Calculated properties

Formula & Space group & Case & Method & Remark & Result \\
\hline
BaCdMgTe$_3$ & Cmcm & - & MVS & doubtful & orientationally averaged effective hole mass (harmonic average) 0.543 m₀ \\
Cd2HgZnSe4 & Pmm2 & - & GLLB-SC & - & orientationally averaged effective hole mass (harmonic average) 0.176 m₀ \\
RbAuF$_6$ & R$\bar{3}$m & - & optPBE-vdW & - & orientationally averaged effective hole mass (harmonic average) 3.952 m₀; Voigt–Reuss–Hill shear modulus 7.99 GPa; aggregate Young's modulus Y (VRH) 21.33 GPa; elastic constant C$_{11}$ 41.57 GPa; elastic constant C$_{12}$ 17.29 GPa \\
Be$_4$SiC$_3$N$_8$ & C2 & - & PBEsol & - & orientationally averaged effective hole mass (harmonic average) 1.708 m₀; Voigt–Reuss–Hill shear modulus 29.91 GPa; aggregate Young's modulus Y (VRH) 82.17 GPa; highest phonon frequency at q = 0 for the cell used in the calculation 2252 cm⁻¹; Poisson's ratio (Voigt–Reuss–Hill average) 0.373; polycrystalline longitudinal sound velocity 8.128 km/s \\
CsRbSn$_2$F$_6$ & Amm2 & - & HSE06 & doubtful & orientationally averaged effective hole mass (harmonic average) 0.906 m₀ \\
LiAgS & Cmme & - & PBEsol & - & orientationally averaged effective hole mass (harmonic average) 0.460 m₀; Voigt–Reuss–Hill shear modulus 12.66 GPa; aggregate Young's modulus Y (VRH) 34.58 GPa; Poisson's ratio (Voigt–Reuss–Hill average) 0.366; polycrystalline longitudinal sound velocity 3.690 km/s \\
BeCd$_2$S$_2$Se & Imm2 & - & PBEsol & - & orientationally averaged effective hole mass (harmonic average) 0.321 m₀; Voigt–Reuss–Hill shear modulus 24.01 GPa; aggregate Young's modulus Y (VRH) 64.26 GPa; Poisson's ratio (Voigt–Reuss–Hill average) 0.339; polycrystalline longitudinal sound velocity 4.530 km/s \\
In$_2$GaAl$_2$N$_5$ & I$\bar{4}$m2 & - & LDA & - & orientationally averaged effective hole mass (harmonic average) 0.370 m₀ \\
Ba2AuN & R3m & - & r2SCAN & doubtful & orientationally averaged effective hole mass (harmonic average) 1.190 m₀ \\
Mg3ZnSe4 & P-43m & - & PBEsol & - & orientationally averaged effective hole mass (harmonic average) 0.415 m₀; Voigt–Reuss–Hill shear modulus 17.13 GPa; aggregate Young's modulus Y (VRH) 46.26 GPa; elastic constant C$_{11}$ 64.98 GPa; elastic constant C$_{12}$ 44.89 GPa \\
Rb$_2$GaF$_5$ & P4/mmm & - & PBEsol & doubtful & orientationally averaged effective hole mass (harmonic average) 4.623 m₀ \\
CaMg$_2$H$_6$ & P4/mmm & - & LAK & - & orientationally averaged effective hole mass (harmonic average) 0.644 m₀ \\
SrCaCd$_4$O$_6$ & C2 & - & PBEsol & doubtful & orientationally averaged effective hole mass (harmonic average) 0.970 m₀ \\
ZnSiO$_3$ (zinc metasilicate) & R3c & - & PBEsol & - & orientationally averaged effective hole mass (harmonic average) 1.985 m₀; Voigt–Reuss–Hill shear modulus 146.0 GPa; aggregate Young's modulus Y (VRH) 366.5 GPa; elastic constant C$_{11}$ 511.2 GPa; elastic constant C$_{12}$ 191.7 GPa; elastic constant C$_{13}$ 123.1 GPa \\
KNa$_2$H$_3$F$_6$ & C2/m & - & HLE17 & doubtful & orientationally averaged effective hole mass (harmonic average) 6.179 m₀ \\
ScInAl$_2$N$_4$ & P$\bar{4}$m2 & - & LMBJ & - & orientationally averaged effective hole mass (harmonic average) 1.143 m₀ \\
SrLaAgSSe$_2$ & Cmcm & - & r2SCAN & - & orientationally averaged effective hole mass (harmonic average) 0.867 m₀ \\
Sr$_2$GeI$_6$ & R$\bar{3}$m & - & LDA & - & orientationally averaged effective hole mass (harmonic average) 1.419 m₀ \\
MgCN$_2$ (magnesium carbodiimide) & R$\bar{3}$m & at 8 GPa & LDA & - & orientationally averaged effective hole mass (harmonic average) 1.194 m₀ \\
RbLi2BiBr3Cl3 & P1 & - & r2SCAN & doubtful & orientationally averaged effective hole mass (harmonic average) 2.952 m₀ \\
Al$_3$NP$_2$ & Imm2 & - & r2SCAN+D3(BJ) & - & orientationally averaged effective hole mass (harmonic average) 0.496 m₀ \\
InScAl$_2$Sb$_4$ & I$\bar{4}$ & - & r2SCAN & - & orientationally averaged effective hole mass (harmonic average) 0.482 m₀ \\
K$_2$BaMgP$_2$ & P$\bar{4}$m2 & - & r2SCAN & - & orientationally averaged effective hole mass (harmonic average) 2.984 m₀ \\
ScGaAl2N4 & Pmm2 & - & r2SCAN & doubtful & orientationally averaged effective hole mass (harmonic average) 0.893 m₀ \\